Computed values

DFT-LDA run on Co2Pd [Cmcm], spins ferromagnetic finished: magnetic moment per atom = 1.23 μ_B/atom